DFT results

[r2SCAN+rVV10] Pb2GeSiO6 (R-3): density = 6.97 g/cm³, energy above competing phases = 52 meV/atom, cohesive energy = 5.21 eV/atom
[DFT (r2SCAN)] Cs2Os2O9 (R-3m): density = 4.87 g/cm³, energy above competing phases = 51 meV/atom, cohesive energy = 4.59 eV/atom